low-cristobalite SiO2(101) carrying 4.9 single (Q³) SiOH groups per 100 Å², reaction Zn-O-H* + GaMe3 → Zn-O-GaMe2* + CH4 (next cycle's ligand exchange; following O-H* + ZnMe2 → O-ZnMe* + CH4 and then O-ZnMe* + H2O → O-Zn(OH)* + CH4; the grafted Zn is bonded to one O and one OH of the surface), 1.63 nm² surface cell
functional: transition-state theory on HSE06-D3(BJ)//r2SCAN+rVV10 with a ωB97M-V cluster correction
remark: r2SCAN+rVV10 missed its lab check on barriers; a higher saddle may lie on the way; a lower path may exist
log10 surface reaction rate constant (s⁻¹, from the adsorbed state, 400 °C): 3.0

chlorinated α-Al2O3(0001), with 5.1 terminal Cl and 5.1 bridging OH per nm², reaction O-H* + AlMe2(OiPr) → O-AlMe(OiPr)* + CH4 (first ligand exchange), 1.37 nm² cell
functional: transition-state theory on ωB97M-V//r2SCAN+rVV10
remark: r2SCAN+rVV10 missed its lab check on barriers
log10 k_ads→TS (k in s⁻¹) at 100 °C: -4.0
log10 k_ads→TS (k in s⁻¹) at 200 °C: -0.7
log10 k_ads→TS (k in s⁻¹) at 300 °C: 1.4
log10 k_ads→TS (k in s⁻¹) at 400 °C: 2.9

β-Si3N4(0001) with a NH2 coverage of 6.0 nm⁻² and a NH coverage of 6.0 nm⁻², etch step (*N)2(*NH)Si(NH2) + HBr(g) → (*N)2(*NH)SiBr + NH3(g) (HBr replacing NH2), surface unit cell of 1.50 nm²
functional: transition-state theory on ωB97M-V//r2SCAN+rVV10
remark: r2SCAN+rVV10 missed its lab check on barriers; a higher saddle may lie on the way; the saddle covers only a later part of the step
log10 k_ads→TS (s⁻¹) at 25 °C, adsorbed state as reactant: -18.8
log10 k_ads→TS (s⁻¹) at 250 °C, adsorbed state as reactant: -5.1
log10 k_ads→TS (s⁻¹) at 600 °C, adsorbed state as reactant: 2.3

Si(111), with one H on each top Si atom, etch step (*Si)SiBr3 + Br(g) → *Si• + SiBr4(g) (Br• breaking the last Si-Si back bond; once the site has reacted with 2 HBr), 1.15 nm² cell
functional: transition-state theory on rev-vdW-DF2//r2SCAN+rVV10
remark: r2SCAN+rVV10 missed its lab check on barriers; semilocal DFT tends to lower or remove radicals' barriers; the path was followed in a higher electronic state
log10 k_ads→TS (s⁻¹) at 25 °C, adsorbed state as reactant: 4.7
log10 k_ads→TS (s⁻¹) at 250 °C, adsorbed state as reactant: 8.1
log10 k_ads→TS (s⁻¹) at 600 °C, adsorbed state as reactant: 9.9